Calculations on LiSn2As2 (space group P-3m1) with rev-vdW-DF2 yield a calculated density of 5.25 g/cc, a decomposition energy (negative if stable) of 31 meV/atom and a density of states at the Fermi level of 0.33 per eV per atom.
With r2SCAN+U, we obtain for CuZnV2O6 (space group P1) a calculated density of 5.35 g/cc and a decomposition energy (negative if stable) of 32 meV/atom.
With r2SCAN, we obtain for Ba3Sn3N4 (space group C2) a calculated density of 5.36 g/cc, a decomposition energy (negative if stable) of 47 meV/atom, a cohesive energy of 4.08 eV/atom and a density of states at the Fermi level of 0.22 per eV per atom.
Calculations on Y2TaS5 (space group R-3m) with r2SCAN+rVV10 yield a calculated density of 4.60 g/cc, a decomposition energy (negative if stable) of 227 meV/atom, a cohesive energy of 5.79 eV/atom and a density of states at the Fermi level of 0.16 per eV per atom.
Calculations on Cu2FeF6 (space group P-1) with r2SCAN+U yield a calculated density of 3.89 g/cc, a decomposition energy (negative if stable) of 76 meV/atom and a density of states at the Fermi level of 0.13 per eV per atom.
With r2SCAN, we obtain for MgHf2O5 (space group Cc) (non-spin-polarized) a calculated density of 7.85 g/cc and a cohesive energy of 7.11 eV/atom.
Calculations on Fe6Zn (space group R-3) with r2SCAN yield a calculated density of 7.99 g/cc, a decomposition energy (negative if stable) of 14 meV/atom, a cohesive energy of 4.20 eV/atom and a density of states at the Fermi level of 0.67 per eV per atom.
With r2SCAN, we obtain for W3Sn2 (space group P-3m1) (non-spin-polarized) a calculated density of 11.44 g/cc, a cohesive energy of 6.04 eV/atom and a density of states at the Fermi level of 0.276 per eV per atom.
Calculations on Cu9Nb10F60 (space group I4/m) with r2SCAN+U yield a calculated density of 2.28 g/cc and a decomposition energy (negative if stable) of 43 meV/atom.
With r2SCAN, we obtain for AcS2 (space group P-1) a calculated density of 6.24 g/cc, a decomposition energy (negative if stable) of 28 meV/atom and a cohesive energy of 5.28 eV/atom.
With r2SCAN, we obtain for Fe2P3O10Cl (space group Pc) a calculated density of 2.74 g/cc, a decomposition energy (negative if stable) of 11 meV/atom and a cohesive energy of 5.14 eV/atom.
With r2SCAN+rVV10, we obtain for RbBeSb (space group P6_3/mmc) a calculated density of 4.08 g/cc, a decomposition energy (negative if stable) of 46 meV/atom and a cohesive energy of 2.84 eV/atom.
Calculations on Ti2Zn3Si (space group C2/m) with r2SCAN yield a calculated density of 5.85 g/cc, a decomposition energy (negative if stable) of 162 meV/atom, a cohesive energy of 3.34 eV/atom and a density of states at the Fermi level of 0.37 per eV per atom.
With r2SCAN+rVV10, we obtain for (AsF3)(BF3) (space group P-1) a calculated density of 2.88 g/cc, a decomposition energy (negative if stable) of 16 meV/atom and a cohesive energy of 4.47 eV/atom.
With r2SCAN+rVV10, we obtain for Ag4MnO3S (space group P1) a calculated density of 7.04 g/cc, a decomposition energy (negative if stable) of 69 meV/atom, a cohesive energy of 3.97 eV/atom and a density of states at the Fermi level of 0.11 per eV per atom.
With r2SCAN+U, we obtain for Co2VO5 (space group C2/c) a calculated density of 4.46 g/cc and a decomposition energy (negative if stable) of 91 meV/atom.